Cd3PAs [Pmm2]
functional: PET-OMAD-S (machine-learned potential)
remark: without LO-TO splitting
highest zone-center phonon: 236 cm⁻¹